At the vdW-DF3-opt2 level, tetragonal Ba3Ca2Bi2O2 (P-4m2, tetragonal) shows a harmonic average of the effective mass of holes over crystal directions of 0.163 mₑ.